First-principles data

Within r²SCAN, Cu3AlO6 (#166) is found to have a formation enthalpy of -1.15 eV atom⁻¹.
SrMoSiO6 (#1) was studied in r²SCAN, where its formation enthalpy equals -2.81 eV atom⁻¹.
Fe3GaO6 (Pna21) was studied in r²SCAN, where its formation enthalpy equals -1.76 eV atom⁻¹.
ScGaO2 (#11) was studied in r²SCAN, where its formation enthalpy equals -2.60 eV atom⁻¹.
ZrTi2N3 (#71) was studied in r²SCAN, where its formation enthalpy equals -1.89 eV atom⁻¹.
Ba2TiSiP4 (#12) was studied in r²SCAN, where its formation enthalpy equals -0.83 eV atom⁻¹.
Within r2SCAN+U+rVV10, Bi2NiHfO6 (#11) is found to have a formation enthalpy of -2.04 eV atom⁻¹.
Ti2ReAl (#63) was studied in r²SCAN, where its formation enthalpy equals -0.55 eV atom⁻¹.
Ga4Ge3 (#12) was studied in r²SCAN, where its formation enthalpy equals 0.06 eV atom⁻¹.
AuTaSe (#9) was studied in r2SCAN+rVV10, where its formation enthalpy equals -0.46 eV atom⁻¹.
Within r2SCAN+U, Cu2Co3O4 (#7) is found to have a formation enthalpy of -0.98 eV atom⁻¹.
ZnMn3Te4 (#129) was studied in r2SCAN+rVV10, where its formation enthalpy equals -0.52 eV atom⁻¹.